formula, symmetry, system, theory, remark, result
non-crystalline Ga-Zn oxide of metal composition Ga:Zn = 1:5, -, "Ga atom (neighbours O at 1.79, 1.84 and 1.85 Å; nearest metal Zn at 2.94 Å; 1.78 Å from the defect) with the most spin in its sphere at an O vacancy (charge +1; the missing O was bonded to 1 Ga and 2 Zn; nearest metals Ga at 1.8 Å, Zn at 1.9 Å, Zn at 2.0 Å, Zn at 3.2 Å and Ga at 3.2 Å)", HSE06 on r2SCAN geometries, not checked against measurements; a learned potential made the glass; this method's Ga and In couplings were 30 to 70% too small in two measured radicals; the isotropic part lacks core polarization; this form is never the stable one in HSE06, ⁶⁹Ga isotropic hyperfine coupling constant 559 MHz; ⁶⁹Ga hyperfine tensor principal component with the smallest absolute value 513 MHz; ⁶⁹Ga hyperfine coupling A_yy (intermediate-magnitude principal value) 515 MHz; ⁶⁹Ga hyperfine coupling A_zz (largest-magnitude principal value) 649 MHz
gaseous tris(tert-butoxo)bismuth (Bi(OtBu)3), -, "C atom (bonded to 3 H and C; one of 9 alike), isolated molecule", RPBE ΔSCF on r2SCAN+rVV10 geometries, "its lab check passed, but lacked some of these elements", C 1s core-electron binding energy (CEBE) relative to vacuum after calibration to a single measured line 289.96 eV; ΔBE(C 1s) vs. gas-phase CH₄ (reference C bonded to 4 H) -0.88 eV
CH adsorbed on Si-terminated tetragonal MoSi₂(112), -, 1.24 nm² cell, RPBE//rev-vdW-DF2, not checked against measurements; the surface itself rearranges, "integral formation energy per adsorbate at 4.8 nm⁻², CH₄(g)/H₂(g) references 1.44 eV; integral formation energy per adsorbate at 6.5 nm⁻², CH₄(g)/H₂(g) references 1.46 eV; integral formation energy per adsorbate at 8.1 nm⁻², CH₄(g)/H₂(g) references 1.54 eV; integral formation energy per adsorbate at 10.5 nm⁻², CH₄(g)/H₂(g) references 1.76 eV; integral formation energy per adsorbate at 12.1 nm⁻², CH₄(g)/H₂(g) references 1.98 eV"
amorphous Ga2O3, -, "O atom (bonded to 3 Ga at 1.81 to 1.88 Å), defect-free, quenched sample 1", LAK on r2SCAN geometries, such values missed their lab check; a learned potential made the glass, ¹⁷O NMR quadrupolar coupling parameter C_Q 4.60 MHz
PF adsorbed on Si-terminated NiSi2(111), -, -, RPBE//rev-vdW-DF2, the same calculation in rev-vdW-DF2 missed its lab check, "energy of formation from HF(g), PH₃(g) and H₂(g) -0.07 eV"
the gas-phase dissociation BH2I → BH2 + I, -, -, CCSD(T)//ωB97X-D3(BJ), not checked against measurements, "bond strength (BDE, 0 K) 3.65 eV"
"Mo(CO)6 adsorbed on bare NiSi(010), in the setting Pnma, whose b is the shortest axis", -, "coverage 0.89 per nm², intact", vdW-DF2, "the thin slab distorts; the surface is metastable, as it has a lower form; at best metastable, as a reacted form is lower in r2SCAN+rVV10; a bond of the surface opens", closest bonding distance of adsorbate C to surface Ni 1.93 angstrom
amorphous Al2O3 with 7.2 OH per nm², -, "C atom (in a molecule with no bond to the surface; bonded to 3 F and C) of intact adsorbed CF3COOH, coverage 0.90 per nm²", r2SCAN+rVV10, "one small patch, and a learned potential made the glass; the surface is metastable, as it has a lower form; at best metastable, as a reacted form is lower", shortest C–F bond length 1.33 angstrom; longest C–F bond length 1.35 angstrom; C–C bond length 1.55 angstrom; Δz above the uppermost heavy atom of the adsorbate-free surface 0.6 angstrom
zincblende Ge₀.₅Si₀.₅, -, "nitrogen interstitial, ordered model, charge -1, no free-carrier scattering, 1e20 defects/cm³", PBEsol (partly with r2SCAN force constants) + T-matrix and Boltzmann transport, "the same calculation in r2SCAN missed its lab check on dopants that give free carriers; from a small supercell, whose images affect the defect strongly; the real, disordered material conducts heat much less well", LTC at 300 K with the defect modelled as massless and altering only the interatomic force constants 40.1 W m-1 K-1
gas-phase reaction InH2(NEtMe) → InH2(NHMe) + C2H4, -, -, CCSD(T)//PBE0-D3(BJ), not checked against measurements, enthalpy of activation at 298 K (one step) 274.2 kJ/mol
free-standing rutile (P42/mnm) SnO₂(101) slab with 6 cation layers, -, with 1 × (O replaced by 2 F) on each face per 27 Å² cell, r2SCAN+rVV10, not checked against measurements, "surface stress f_xx (x along the 4.75 Å cell edge, tensile > 0) 0.97 N/m; surface stress in the in-plane direction orthogonal to the 4.75 Å edge of the surface cell (positive values tensile) 1.47 N/m; magnitude of the surface shear stress along the 4.75 Å cell edge 0.01 N/m"
Sn-doped rutile TiO₂ (1 Sn replacing Ti in 8 formula units), -, "(001) film at 0% biaxial strain, space group C2/m", GGA-PBEsol, not checked against measurements, "lowest Γ-point optical phonon frequency (24-atom cell, no LO-TO splitting) 36 cm^-1; highest zone-centre optical phonon frequency in the 24-atom cell without LO-TO splitting 788 cm^-1"
the aqueous reaction Si(OH)3(CH2CH3) + HF → CH3(CH3) + SiF(OH)3, -, "undissociated molecules at 1 mol/L in pure water, no explicit solvent", r2SCAN-D4/SMD//B3LYP-D4, checked against only a few measurements; the continuum hydrates HF too weakly, reaction Gibbs energy Δ_rG at 25 °C -147.9 kJ/mol
A15 trimolybdenum silicide, -, -, GGA-PBEsol, not checked against measurements, "total Fermi surface area, summed over both spins 31.8 Å⁻²; ⟨v_F⟩ 6.52 ×10⁵ m/s; density of states at the Fermi level 0.444 states/(eV atom)"
"O_i in the asymmetric Σ23 (40.5°) (5 1̄4 3)/(5̄ 1̄3 6) GB, bcc Mo", -, "site ranked 36 of 86 from the most stable by a learned potential, 0.66 solute atoms per nm²", GGA-PBEsol, not checked against measurements, energy change on moving the solute from its most stable site in bulk Mo to this site (negative if bound) -1.70 eV
amorphous In-Ga-Zn-O (In:Ga:Zn = 4:1:1), -, "O atom (bonded to 3 In and 1 Zn; 2.53 Å from the defect) at an O vacancy (charge +2; the missing O was bonded to 3 In and 1 Zn; nearest metals Zn at 2.1 Å, In at 2.4 Å, In at 2.7 Å, In at 2.8 Å and Ga at 3.2 Å)", LAK on r2SCAN geometries, such values missed their lab check; a learned potential made the glass; includes a lasting rearrangement of the glass, ¹⁷O NMR quadrupolar coupling parameter C_Q 1.08 MHz
ruthenium, #194, "impurity-diffusion jump of one tantalum atom into a neighboring ruthenium vacancy, 2.7 Å jump with fractional vector 1, 1, 0", LAK + a wind-force scattering model, the same calculation in r2SCAN missed its lab check; its sign is often wrong in transition metals, "K (= Z*_w·ρ, j ∥ jump direction, negative along the electron flow) 113 micro-ohm cm"
Se on Hf's site in free-standing monolayer 1T-HfSe2, -, -, r2SCAN+rVV10+SOC, one charge is never the lowest in HSE06 (negative U); such values missed their lab check, E(0/−) - E_VBM 1.12 eV; E_CBM - E(0/−) -0.33 eV; (0/-1) charge transition level relative to the vacuum level -4.60 eV; E(−/2−) - E_VBM 0.95 eV; E_CBM - E(−/2−) -0.16 eV; (-1/-2) charge transition level relative to the vacuum level -4.77 eV
SiBr₂Cl* dissociation to SiBr₂* and Cl* on C54-phase TiSi₂(131) with mixed Si/Ti termination (indexed with a < b < c), -, -, harmonic transition-state theory on r2SCAN+rVV10//rev-vdW-DF2, the same calculation in rev-vdW-DF2 missed its lab check on barriers; a reactant or product has no intact minimum; further bonds break past the saddle, lg(k_fwd/s⁻¹) at 200 °C 10.8; lg(k_fwd/s⁻¹) at 300 °C 11.1; lg(k_fwd/s⁻¹) at 400 °C 11.4
hexamethyldisiloxane adsorbed on bare Cu(111), -, "coverage 0.67 per nm², intact", r2SCAN+rVV10, -, shortest nonbonded distance from H of the adsorbed species to Cu of the substrate surface 2.39 angstrom
product complex of the gas-phase reaction Ru(C2H5)Cp(CO)2 + Si(NH2)4 → Ru(NH2)Cp(CO)2 + Si(NH2)3(CH2CH3), -, singlet; second reactant: a molecular model of an amino group; surface modeled: silicon nitride, r2SCAN-D4//ωB97X-D3(BJ), not checked against measurements, enthalpy relative to the separated reactants at 298 K 64.2 kJ/mol
isolated system of one neutral iron atom and one neutral xenon atom, -, "lowest electronic state found, positive if the Xe end is positive", scalar-relativistic r2SCAN, -, electric dipole moment μ(r = 0.7 Å) 0.42 D; electric dipole moment μ(r = 0.8 Å) 2.08 D; electric dipole moment μ(r = 0.9 Å) 0.39 D; electric dipole moment μ(r = 1 Å) 0.17 D; electric dipole moment μ(r = 1.1 Å) 0.52 D; electric dipole moment μ(r = 1.2 Å) 0.01 D
amorphous SiO2 with 4.1 OH per nm², -, "reaction O-H* + Ru(acac)3 → O-Ru(acac)2* + Hacac (Ru(acac)3 = tris(acetylacetonato)ruthenium) at a full inhibitor layer of (dimethylamino)trimethylsilane (bound by SiMe3(NMe2) + H* → SiC3H9* + C2H7N; 2.8 per nm²), less one molecule per cell,, 1.45 nm² cell, gas at 10 Pa", transition-state theory on rev-vdW-DF2//r2SCAN+rVV10, "not checked against measurements; crowded by its periodic images; from a constrained structure, not a true saddle; one patch of a glass that a learned potential made; the slab has a lower form; the top may be a constrained point on the way into the layer; with estimated vibrations", Arrhenius activation energy referenced to the adsorbed state at 250 °C 2.05 eV; log10 of the rate constant from the adsorbed state in s⁻¹ at 250 °C -9.3
amorphous Si3N4 with 4.3 NH2 and 4.3 NH per nm², -, "reaction N-H* + Hf(NMe2)4 → N-Hf(NMe2)3* + HNMe2 (first ligand exchange), 1.16 nm² cell", r2SCAN+rVV10, not checked against measurements; its edge-sharing tetrahedra may be unusually reactive; one patch of a glass that a learned potential made, "E_rxn (separated products vs. separated reactants) -0.72 eV; E_rxn with the gaseous product still adsorbed, relative to the separated reactants -1.42 eV; product desorption energy 0.70 eV"
TlSr₂CaCu₂O₇, #123, r2SCAN structure, r2SCAN+SOC, -, "ρ₀λ product along a (constant mean free path approximation) 26.3 ×10⁻¹⁶ Ω m²; (ρ₀λ)_c, constant mean free path 363 ×10⁻¹⁶ Ω m²; resistivity times electron mean free path (same λ for all states, from the directional mean of the conductivity) 38.0 ×10⁻¹⁶ Ω m²"
aqueous reaction of water with the GeSn model cluster GeH₃-SnH₃ that breaks the Ge–Sn bond, -, "3 further explicit waters, in pure water, direct path with no adduct", r2SCAN-D4/SMD//B3LYP-D4, "this method missed its lab check; no saddle was found, so a constrained structure stands in for it; a structure keeps a stray imaginary mode", "relative Gibbs free energy of TS1 (Ge-O bond making, Ge-Sn bond breaking, 25 °C, separated reactants = 0) 129.4 kJ/mol"
reaction 2 Ni(PF3)4(g) + SiH3N(CH3)2(g) → Ni2Si(s) + 8 PF3(g) + CH3NCH2(g) + 2 H2(g), -, -, rev-vdW-DF2, "this method missed its lab check, putting depositions too far uphill", reaction energy (electronic) 3.48 eV; reaction free energy at 200 °C with each gas at 1 bar -2.92 eV; reaction free energy at 300 °C with each gas at 1 bar -4.10 eV; reaction free energy at 400 °C with each gas at 1 bar -5.25 eV
reaction Ir(CH2CHCH2)3(g) + 21/2 O2(g) → Ir(s) + 9 CO2(g) + 9/2 H2(g) + 3 H2O(g), -, -, optB88-vdW//rev-vdW-DF2, "this method missed its lab check, putting depositions too far uphill", reaction energy (electronic) -43.92 eV; reaction free energy at 200 °C with each gas at 1 bar -47.14 eV; reaction free energy at 300 °C with each gas at 1 bar -47.70 eV; reaction free energy at 400 °C with each gas at 1 bar -48.28 eV
Al interstitial in a-Zr₆₁Ni₃₉, -, "relaxed from the largest voids, mean over sites", r²SCAN, not checked against measurements; a learned potential made the glass; other atoms move most in some hops, E_sol at the TS of the minimum-barrier hop (vs. bulk Al) 0.33 eV
amorphous In-Ga-Zn-O (In:Ga:Zn = 3:1:2), -, "O atom (bonded to 2 In and 2 Zn; 3.56 Å from the defect) at an O vacancy holding two H (charge +2; as one H on metal and a hydroxyl; the missing O was bonded to 4 In; nearest metals In at 2.0 Å, In at 2.2 Å, In at 2.3 Å, In at 2.5 Å and Ga at 3.5 Å)", r²SCAN, "not checked against measurements; a learned potential made the glass; includes a lasting rearrangement of the glass; without the cell's charged background, about 0.2 eV higher per unit of positive charge; with the core hole its sign may differ", "O 1s XPS binding energy shift (initial-state approximation) referenced to the mean of all O sites in the defect-free film 0.38 eV; O 1s binding energy shift in the initial-state approximation, relative to the same atom without the defect 0.16 eV"
an isolated pair of neutral Mo and Tc atoms, -, "lowest electronic state found, relative to the separate atoms", scalar-relativistic Hartree-Fock, not checked against measurements, E_int at R = 0.3 Å 10734.6 eV; E_int at R = 0.35 Å 7328.6 eV; E_int at R = 0.4 Å 5176.2 eV; E_int at R = 0.45 Å 3630.7 eV; E_int at R = 0.5 Å 2622.5 eV; E_int at R = 0.6 Å 1484.0 eV
"calcium- and titanium-codoped wurtzite Al₀.₆₇Sc₀.₃₃N, with 4.17% and 4.17% of cation sites occupied, respectively", -, "stress-free, one quasi-random Al28Sc16Ti2Ca2N48 cell, single domain", LDA, the same calculation in r2SCAN+rVV10 missed its lab check, "d33 44.4 pm/V; d31 -15.7 pm/V; d15 -2.6 pm/V; d33,f of a substrate-clamped film along the c axis 17.82 pm/V"